Simulation summary

formula	symmetry	system	experiment	theory	remark	result
Pb2MoWO8	I-4	-	-	PET-MAD-S 1.6 (machine-learned potential)	-	aggregate shear-wave velocity V_S 1.739 km/s; θ_D^el 236.6 K
ordered In0.5Ga0.5P	#156	(11-20) face, 6.0-Å-thick slab	-	PBEsol	-	E_vac − E_CBM 4.50 eV
ordered Si0.5Ge0.5	#38	(0 1 0) face, 13.9-Å-thick slab passivated with hydrogen	-	HSE06	-	ionization energy 4.78 eV
Ni6CoMn	#123	neutral Mn antisite on the Co site, 32-atom supercell, elemental reference states	-	PBE	-	formation enthalpy -0.53 eV
Cu	#225	(0 0 1) face, 14.3-Å-thick slab	Cu (fcc, Fm-3m): mean surface energy 1.7 J/m²	EAM (force field)	-	surface energy σ 1.29 J/m2
ordered Cd0.25Hg0.5Zn0.25S	#8	-	-	PBE	without LO-TO splitting	highest Γ-point phonon frequency 294 cm⁻¹
ordered NiGe0.5Si0.5	#11	(0 1 0) face, 6.8-Å-thick slab	-	PW91	-	E_vac − E_F 4.65 eV
Co2AgCu	P1	-	-	r2SCAN	-	magnetization M 0.89 Bohr magnetons per atom
K3P	#194	neutral P-site vacancy, supercell of 24 atoms	-	HSEsol	doubtful	net spin magnetic moment per cell 0.500 μB; max. atomic spin moment m_s 0.013 μB
ordered Sc0.5Al0.5N	#160	(11-20) face, 8.1-Å-thick slab	-	PET-OMat-S (machine-learned potential)	-	surface energy σ 1.40 J/m2
Nb2Ta2HfC5	#8	neutral C-site vacancy (site 1 of 5), supercell of 30 atoms	-	PBEsol	-	density of electronic states g(E) within roughly 0.4 eV on either side of the Fermi level 0.328 states/eV per atom
ordered In0.5Ga0.5Se	#186	nanosheet, 1L nanosheet	-	PBE+D3(BJ)	doubtful	ionization energy 5.84 eV
GeSiN2O	Cm	Ga substituting for Si, 25% Ga	-	PBE	-	calculated HOMO-LUMO energy gap ΔE_HL 0.000 eV
ordered SrZr0.5Ti0.5O3	#87	(1 0 0) face, 5.6-Å-thick slab	-	r2SCAN	-	E_vac − E_CBM 1.59 eV
Li3SbO4	I4/mmm	(100) surface, 6.2 Å film	-	MACE-MPA-0 (machine-learned potential)	-	surface energy σ 0.54 J/m2
GaIn2AsSb2	#6	-	-	PBE	-	unit-cell parameter a 7.784 Å; b 4.483 Å; unit-cell parameter c 11.01 Å
ordered PtGe0.5Si0.5	#6	Ge-site Al (site 4 of 4), sublattice concentration 1/8	-	r2SCAN	-	substitution energy -1.46 eV
TaTiSi2	#166	(11-20) face, 3.6-Å-thick slab	-	PBE	-	surface energy σ 1.75 J/m2
Bi2OS2	#129	nanosheet, 1L nanosheet	-	LDA	-	E_vac − E_CBM 4.47 eV
Ti3ScN4	#221	neutral Ti-site vacancy, supercell of 32 atoms	-	PBE	-	mean radial displacement of the defect's first coordination shell (positive outward) 0.099 Å; maximum host-atom displacement 0.129 Å
C54 TiSi2	-	-	-	revTPSS	-	density of electronic states g(E) within roughly 0.4 eV on either side of the Fermi level 0.350 states/eV per atom
MoPAs	Cm	neutral Mo interstitial, 36-atom cell	-	PBEsol	-	maximum host-atom displacement 0.331 Å
ZB InP	-	(1 1 0) face, 4.2-Å-thick slab	surface energy 0.86 J/m² ((110) face, fracture surface energy)	LDA	doubtful: it includes the strain energy of another functional's geometry	surface energy σ 0.69 J/m2
ordered NbW0.5Mo0.5	#65	(0 1 0) face, 9.1-Å-thick slab	-	PBEsol	-	surface energy σ 2.82 J/m2
Mn2CrSe3	#71	-	-	PET-OMat-S (machine-learned potential)	-	ΔE_f -0.34 eV atom⁻¹
cubic ZrN	-	neutral Zr-site vacancy, 32-atom supercell, N-rich conditions	-	LDA	doubtful: it includes the strain energy of another functional's geometry	formation enthalpy -0.22 eV
TiTa2C3	#12	(1 0 0) face, 19.8-Å-thick slab	-	optB88-vdW	-	density of electronic states g(E) within roughly 0.2 eV on either side of the Fermi level 0.332 states/eV per atom
PtSrSi	#198	Sr-site La, sublattice concentration 1/8	-	PBEsol	-	substitution energy -0.46 eV
1T-SnSe2	-	nanosheet, layer count 2	-	PBE+D3(BJ)	-	ionization energy 5.93 eV
AlNi	#166	(10-10) face, 5.5-Å-thick slab	-	PET-OMat-S (machine-learned potential)	-	surface energy σ 1.55 J/m2
Ga5AlN6	#157	(10-10) face, 9.6-Å-thick slab	-	HSE06@PBE	-	ionization energy 6.78 eV
LiAg	R-3m	In substituting for Li, 1 in 16	-	PBE	-	unit-cell parameter a 2.929 Å; unit-cell parameter c 13.64 Å; average distance from the impurity site to the 12 nearest atoms 2.913 Å; relative variation of the volume per atom 1.375 %